Calculated properties

formula, system, method, d_min(C_ads-Ir_surf) [angstrom]
pyridine adsorbed on bare Ir(111), "coverage 0.98 per nm², intact", vdW-DF2, 2.28